Computed values

Q: What does r2SCAN give for Bi12CuIn3O28 [C2] (remark: the magnetic order is undecided)?
A: The net magnetization is 0.0 μB per atom.

Task: estimate the r²SCAN+rVV10 result for LaGeBi [#63].
Answer: net magnetization 0.0 μB per atom

Q: What does r²SCANh give for Zr4WMo7O32 [P1]?
A: The net magnetization is 0.0 μB per atom.

Q: What does r²SCANh give for BiAs [#160]?
A: The net magnetization is 0.0 μB per atom.